## KRb2Ag3O6 in P2/m
LDA results
calculated bandgap: 0.64 eV

## ordered Sc0.5Al0.5N in P3m1
HSE06 results
calculated bandgap: 4.36 eV